AuSrSi (P3m1), neutral missing Au atom (v(Au)), 54-atom cell | vdW-DF3-opt1 | density of states within about 0.4 eV of the Fermi level: 0.577 states/eV per atom
AgRbC2 (P4/mmm) | r²SCAN | lattice constant a: 4.497 Å | lattice constant c: 5.294 Å